Formula  Space group  Case  Method  Remark  Result
α-Ga2O3  -  N_O defect, 1E20 defects/cm3 of charge +5, N shifted off its lattice site (interstitial-like, adjacent vacancy), no phonon scattering by carriers, direction-averaged  PBEsol (partly with r2SCAN force constants) + T-matrix and Boltzmann transport  the same calculation in r2SCAN missed its lab check on dopants that give free carriers  phonon thermal conductivity at 300 K with the defect's mass mismatch but unchanged force constants 15.2 W/m·K
ZnInGaO4  R3m  Al_i defect, ordered host, defect charge +3, defect density 1E20/cm³, carrier scattering of phonons omitted, direction-averaged  r2SCAN + T-matrix and Boltzmann transport  this method missed its lab check on dopants that give free carriers; the defect's scattering is probably a little low; the real, disordered material conducts heat much less well  k_L (T = 300 K, boundary scattering length 20 nm) 4.15 W/m·K; k_L (T = 300 K, boundary scattering length 100 nm) 6.25 W/m·K; k_L (T = 300 K, boundary scattering length 1000 nm) 9.81 W/m·K
3C-SiC  -  Ca_C defect, charge state +2, off-center Ca, free-carrier scattering neglected  HSE06 (partly with r2SCAN force constants) + T-matrix and Boltzmann transport  the same calculation in r2SCAN missed its lab check on dopants that give free carriers; the defect's scattering is probably a little low; may not be converged in the phonon mesh; from a small supercell, whose images affect the defect strongly  lattice thermal conductivity κ_L (300 K, 1e17 defects/cm³) 537 W/m·K; κ_lat(300 K) at a defect concentration of 1×10¹⁸ cm⁻³ 510 W/m·K; κ_lat(300 K) at a defect concentration of 1×10¹⁹ cm⁻³ 387 W/m·K; phononic thermal conductivity at 300 K with 1 × 10²⁰ defects per cubic centimeter 187 W/m·K
zinc-blende BN  -  Cl_N defect, neutral charge state, defect density 1×10²⁰ cm⁻³  HSE06 (partly with r2SCAN force constants) + T-matrix and Boltzmann transport  the same calculation in r2SCAN missed its lab check; from a small supercell, whose images affect the defect strongly  k_L (T = 300 K, boundary scattering length 20 nm) 51.0 W/m·K; k_L (T = 300 K, boundary scattering length 100 nm) 113 W/m·K; k_L (T = 300 K, boundary scattering length 1000 nm) 212 W/m·K
c-In2O3  -  Pt_In defect, S6 In site, +2 charge, spin-polarized with 1 unpaired electron(s), phonon–carrier scattering neglected, defect density 1e20 cm⁻³  HSE06 (partly with r2SCAN force constants) + T-matrix and Boltzmann transport  the same calculation in r2SCAN missed its lab check on dopants that give free carriers; the defect's scattering is probably a little low; leaves out scattering by the defect's spin or reorientation  κ_lat at 300 K with the defect modeled as a pure force-constant perturbation 11.7 W/m·K
wurtzite ZnO  -  Cr_Zn defect, charge state +2, 2 unpaired electrons, free-carrier scattering neglected, defect concentration 1 × 10²⁰ cm⁻³, directionally averaged  r2SCAN + T-matrix and Boltzmann transport  this method missed its lab check on dopants that give free carriers; leaves out scattering by the defect's spin or reorientation  phonon thermal conductivity at 300 K with the defect's mass mismatch but unchanged force constants 47.4 W/m·K
wurtzite AlN  P63mc  Ti on Al's site, charge -1, 2 unpaired electrons, no free-carrier scattering, 1e20 defects/cm³, averaged over directions  PBEsol (partly with r2SCAN force constants) + T-matrix and Boltzmann transport  the same calculation in r2SCAN missed its lab check on dopants that give free carriers; leaves out scattering by the defect's spin or reorientation  phonon thermal conductivity at 300 K with the defect's mass mismatch but unchanged force constants 236 W/m·K